DFT results

Compound, Symmetry, Case, Method, Calculated band gap [eV]
ZnPd3O6, Cmmm, -1.5% [010] uniaxial strain, CAM-B3LYP, 3.99
Ga4TeSeS2, -, "sheet, +1.5% uniaxial strain along the shortest lattice vector, other dimensions fixed", HSE06+D3(BJ), 2.44